Calculated properties

[PBEsol on HSE06 geometries] La-doped HfO2/SiO2/Si(001), Si dangling bond (backed by two Si and one O) (charge 0; spin moment 1 μB; 0.4 Å into the Si from the Si/SiO2 interface at the channel's lower face; nearest its centre are Si at 0.0 Å, O at 1.7 Å and Si at 2.4 Å) in a stack (remark: atoms' shifts narrowly missed their lab check; one small model of the interface): initial-state Si 2p BE with the defect minus that without it, for one atom 4.3 Å from the defect center = 0.00 eV